Compound	Case	Method	Remark	Result
gas-phase reaction LaCp2(tBu) → LaCp2 + tBu	-	PBE0-D3(BJ)	not checked against measurements	bond dissociation enthalpy at 298 K 211.7 kJ/mol; reaction entropy at 298 K and 1 bar 194 J/(mol K)
the gas-phase reaction Mn(triaz)2 → Mn(triaz) + triaz	triaz: 1,3-diisopropyltriazenido	ωB97M-V//PBE0-D3(BJ)	not checked against measurements	bond dissociation enthalpy at 298 K 396.0 kJ/mol; Gibbs energy of reaction at 298 K and 1 bar 335 kJ/mol; Gibbs energy of reaction at 500 K and 1 bar 290 kJ/mol; Gibbs energy of reaction at 700 K and 1 bar 245 kJ/mol